First-principles data

HSE06-D3(BJ)//r²SCAN+rVV10 run on amorphous HfO2 with 6.7 OH per nm², reaction O-H* + Ta(NtBu)(NEt2)3 → O-Ta(NtBu)(NEt2)2* + HNEt2 (first ligand exchange), 1.19 nm² cell (remark: r2SCAN+rVV10 missed its lab check on barriers; a barrierless path may exist; one patch of a glass that a learned potential made; other bonds change too) finished: overall barrier (largest rise from any state to a later one, desorption included) = 0.64 eV